HSE06 defect energies in mass action gives WSe2, doped with 10^20.6 cm⁻³ Nb, grown at 1100 °C with anion share 0.5 (remark: in holes, at the solubility limit) a log₁₀ of the upper limit on doping in cm⁻³ of 21.03.

HSE (33% exact exchange) defect energies in mass action gives beryllium-doped GaAs with a dopant concentration of 10^17.2 cm⁻³, annealed at 450 °C after growth at 575 °C, an anion share of 0.5 and a hydrogen partial pressure of 10^−1 bar (remark: in holes, at the solubility limit) a log₁₀ of the upper limit on doping in cm⁻³ of 19.47.